{"formula": "ZnNi4O5", "sg": "Immm", "xc": "r2SCAN+U", "percent change of axes for 1 percent of volume (a)": 0.33, "percent change of axes for 1 percent of volume (b)": 0.33, "percent change of axes for 1 percent of volume (c)": 0.34}
{"formula": "Ir₃ScSi₇", "sg": "R3̄c, #167", "case": "p-type transport", "xc": "r2SCAN + spin-orbit coupling", "remark": "The undoped crystal's own electrons and holes change the coefficient by 10 μV/K or more up to 10²⁰ per cm³ at 300 K, up to 10²⁰ at 600 K and up to 10²⁰ at 900 K, and the second set's often at heavier doping and lower temperature too. Those values, of which some even have their sign reversed, hang on the overlap, and on giving electrons and holes the same relaxation time. HSE06 gives these bands no gap", "highest power factor over relaxation time (300 K) [×10¹⁰ W/(m K² s)]": 2.0, "highest power factor over relaxation time (600 K) [×10¹⁰ W/(m K² s)]": 6.7, "highest power factor over relaxation time (900 K) [×10¹⁰ W/(m K² s)]": 13}
{"formula": "Al₄GeO₈", "sg": "C2/m, #12", "case": "p-type transport", "xc": "HSE06 + spin-orbit coupling", "remark": "The holes are so heavy that they may hop rather than move in bands, which the calculation assumes", "Seebeck coefficient at 300 K (doping 1e+18 per cm³) [μV/K]": 712, "Seebeck coefficient at 300 K (doping 1e+19 per cm³) [μV/K]": 513, "Seebeck coefficient at 300 K (doping 1e+20 per cm³) [μV/K]": 315, "Seebeck coefficient at 300 K (doping 1e+21 per cm³) [μV/K]": 121}
{"formula": "PbBaO₃", "sg": "Imma, #74", "case": "p-type transport", "xc": "r2SCAN + spin-orbit coupling", "remark": "The undoped crystal's own electrons and holes change the coefficient by 10 μV/K or more up to 10¹⁸ per cm³ at 300 K, up to 10²⁰ at 600 K and up to 10²⁰ at 900 K, and the second set's often at heavier doping and lower temperature too. Those values, of which some even have their sign reversed, hang on the gap, and on giving electrons and holes the same relaxation time. r2SCAN usually makes a gap too narrow. HSE06 gives these bands a gap of 0.49 eV", "Seebeck coefficient at 900 K (doping 1e+18 per cm³) [μV/K]": -61, "Seebeck coefficient at 900 K (doping 1e+19 per cm³) [μV/K]": -32, "Seebeck coefficient at 900 K (doping 1e+20 per cm³) [μV/K]": 215, "Seebeck coefficient at 900 K (doping 1e+21 per cm³) [μV/K]": 209}
{"formula": "CrAuSe₄", "sg": "P2/m, #10", "case": "at a temperature of 300 K", "xc": "r2SCAN", "median speed (heat carriers along the worst direction) [km/s]": 1.1, "median lifetime (heat carriers along the worst direction) [ps]": 50}
{"formula": "NaLaMgTeO6", "sg": "P21/m", "xc": "r2SCAN", "formation energy [eV per atom]": -2.4}
{"formula": "NdSeF", "sg": "P4/nmm", "xc": "r2SCAN", "mean longitudinal polar phonon [meV]": 34}
{"formula": "GeP₂S₆", "sg": "R3, #146", "case": "at a temperature of 600 K", "xc": "r2SCAN+rVV10", "median speed (heat carriers along the worst direction) [km/s]": 2.1, "median lifetime (heat carriers along the worst direction) [ps]": 16}